compound & space group & theory & energy of formation [eV/atom] \\
\hline
MoHf$_2$O$_7$ & P2$_1$/c, monoclinic & r²SCAN+rVV10 & -3.1 \\
ordered Ge$_{0.75}$Si$_{0.25}$O$_2$ & C2/m, monoclinic & DFT-r2SCAN & -2.1 \\